Calculated properties

Compound & Symmetry & Case & Method & Remark & Result \\
\hline
intermetallic ScPd$_{2}$Ni & P4/mmm & neutral antisite Ni on the Sc sublattice, supercell of 32 atoms & PBEsol+DMFT & - & highest long-lived on-site d-electron moment in the paramagnetic (PM) phase 0.582 Bohr magnetons; highest instantaneous on-site magnetic moment of the d electrons 1.042 Bohr magnetons \\
intermetallic Ca$_{8}$Y & I4/mmm & neutral missing Ca atom (next to 10 Ca and 2 Y), Ca-rich limit, 27-atom supercell & SevenNet-l3i5 (machine-learned potential) & - & formation energy 0.78 eV \\
MgAl$_{2}$Se$_{4}$ (magnesium aluminum selenide) & I$\bar{4}$ & neutral native Al interstitial, 35-atom simulation cell, with respect to the elemental phases & LDA & doubtful: it includes the strain energy of another functional's geometry & formation energy 2.78 eV \\
KAgF$_{6}$ (potassium silver fluoride) & R$\bar{3}$m & substitutional Cd impurity at the Ag site, 1 out of 4 & PBEsol & doubtful: two programs disagree under PBEsol & substitution energy 0.37 eV \\
intermetallic TiW$_{2}$Mn & P4/nmm & - & AM05 & doubtful: it includes the strain energy of another functional's geometry & E$_{f}$ -0.12 eV/atom \\
Li$_{2}$UN$_{2}$ (lithium uranium nitride) & P$\bar{3}$m1 & - & PET-OMat-S (machine-learned potential) & - & mean atomic volume 11.6 Å³/atom \\
CdZn3S2Te2 & P3m1 & (11-20) surface, 4.1 Å film & HSE06 & - & E$_{vac}$ − E$_{VBM}$ 6.31 eV \\
Ti$_{2}$Pt$_{2}$Se$_{7}$Te & Pm & - & PBEsol & - & density of states within about 0.4 eV of the Fermi energy 0.386 states/eV per atom \\
Y$_{2}$Pd$_{6}$B (yttrium palladium boride) & R$\bar{3}$m & - & vdW-DF3-opt2 & doubtful: it includes the strain energy of another functional's geometry & E$_{f}$ -0.85 eV/atom \\
intermetallic Fe$_{2}$Pd$_{6}$Au & Fmmm & neutral antisite Pd on the Fe sublattice, 27-atom simulation cell, with respect to the elemental phases & r²SCAN+rVV10 & doubtful: it includes the strain energy of another functional's geometry & formation energy 0.14 eV \\
SrFeN$_{2}$ (strontium iron nitride) & P2$_{1}$/c & (0 1 0) facet, d$_{slab}$ = 15.3 Å & HSE06 & - & density of states within about 0.2 eV of the Fermi energy 0.144 states/eV per atom \\
intermetallic Ti$_{3}$WRu$_{4}$ & R$\bar{3}$m & (11$\bar{2}$0) facet, d$_{slab}$ = 6.5 Å & PBEsol & - & density of states within about 0.2 eV of the Fermi energy 0.810 states/eV per atom \\
Ba2SrS3 & Immm & (001) surface, 13.2 Å film & HSE06 & - & avg. NN distance r$_{NN}$ 3.033 Å; vertical distance between the film's topmost and bottommost nuclei 10.86 Å; minimum interatomic distance 2.940 Å \\
MgNi2Al & P4/mmm & (110) surface, 4.1 Å film & r²SCAN & - & density of states within about 0.2 eV of the Fermi energy 0.752 states/eV per atom \\
BaYCo$_{4}$P$_{4}$ (barium yttrium cobalt phosphide) & P4/mmm & - & HSE06 & doubtful: the cells may be in different spin or electronic states, so their differences needn't come from the stated change & density of states within about 0.4 eV of the Fermi energy 0.395 states/eV per atom \\
Y5AgIn4 & P4/mmm & - & PET-MAD-S 1.6 (machine-learned potential) & - & E$_{f}$ -0.58 eV/atom \\
Mg$_{3}$ZnAl$_{3}$Ge$_{2}$ (magnesium zinc aluminum germanide) & P31m & neutral missing Al atom, supercell of 27 atoms & HISS & - & density of states within about 0.4 eV of the Fermi energy 0.209 states/eV per atom \\
intermetallic PtCu$_{3}$ & I4/mmm & (1 0 0) facet, d$_{slab}$ = 3.7 Å & WC & - & work function Φ 4.82 eV \\
KTl$_{2}$Br$_{3}$ (potassium thallium bromide) & Immm & (0 1 0) facet, d$_{slab}$ = 16.4 Å & r²SCAN & - & electron affinity 2.22 eV \\
Sc2Sb2Se3S3 & Pm & - & PET-OMat-S+D3(BJ) (machine-learned potential) & - & incompressibility 37 GPa \\
K$_{2}$CdN$_{12}$ (potassium cadmium nitride) & C2/m & - & DD-r²SCANH & - & computed widest gap in the density of states around E$_{F}$ 6.432 eV; computed highest occupied to lowest unoccupied eigenvalue gap 6.432 eV \\
Ga$_{2}$NP & Cm & neutral missing N atom (site 2 of 3), 24-atom simulation cell, with respect to the elemental phases & PBEsol & - & formation energy 2.15 eV \\
ordered Zr$_{2}$Se$_{0.75}$S$_{0.25}$ & Imm2 & - & PBEsol & - & mean atomic volume 20.8 Å³/atom \\
Sn2HfF8 & C2/m & sheet, 2 layers & rVV10 & - & energy of cleavage 0.33 J/m2 \\
intermetallic MgHf$_{4}$Zr$_{5}$ & P4/mmm & (1 0 1) facet, d$_{slab}$ = 9.3 Å & MACE-MPA-0 (machine-learned potential) & - & surface energy 1.61 J/m2 \\
intermetallic Ir$_{3}$Rh$_{2}$ & I4/mmm & (1 1 0) facet, d$_{slab}$ = 7.6 Å & r²SCAN & - & density of states within about 0.2 eV of the Fermi energy 1.577 states/eV per atom \\
LaRuSi2 & P21/m & (010) surface, 8.2 Å film & r²SCAN & - & avg. NN distance r$_{NN}$ 2.550 Å; vertical distance between the film's topmost and bottommost nuclei 6.263 Å; minimum interatomic distance 2.326 Å \\
GaAl$_{2}$P$_{3}$ (gallium aluminum phosphide) & P6$_{3}$mc & neutral missing Ga atom, 36-atom simulation cell, with respect to the elemental phases & r²SCAN & - & formation energy 4.97 eV \\
anti-rutile Ti$_{2}$N & - & substitutional Ce impurity at the Ti site, 12.5% Ce-doped & PBEsol+SOC & - & density of states within about 0.4 eV of the Fermi energy 0.862 states/eV per atom \\
Sc8Si4Te3Se & R-3m & - & PBEsol & - & Hill-averaged shear modulus G$_{H}$ 41.28 GPa; modulus of elasticity (Hill average) 104.8 GPa; stiffness matrix element C11 124.3 GPa; stiffness matrix element C12 43.64 GPa; stiffness matrix element C13 57.07 GPa; stiffness matrix element C33 118.5 GPa \\
intermetallic SrAgZn$_{2}$In & C2 & substitutional Au impurity at the Ag site, 1 out of 5 & r²SCAN & - & density of states within about 0.4 eV of the Fermi energy 0.470 states/eV per atom \\
zinc-blende InAs & F-43m & C substituting for As, 1 in 16 & r²SCAN & - & cell length a 6.038 Å; average distance from the impurity site to the 4 nearest atoms 2.223 Å; atomic volume change ΔΩ/Ω$_{0}$ -3.431 % \\